1. amorphous InGaZnO4, Ga atom (bonded to 4 O and 1 H; to 5 O without the defect; 1.82 Å from the defect) at an O vacancy holding two H (charge 0; as two H on metals; the missing O was bonded to 1 In and 2 Ga; nearest metals Ga at 2.0 Å, Ga at 2.0 Å, In at 2.4 Å, Zn at 2.9 Å and Zn at 3.0 Å): HSE06 on r2SCAN geometries (remark: such values missed their lab check; a learned potential made the glass) C_Q(⁷¹Ga) 16.7 MHz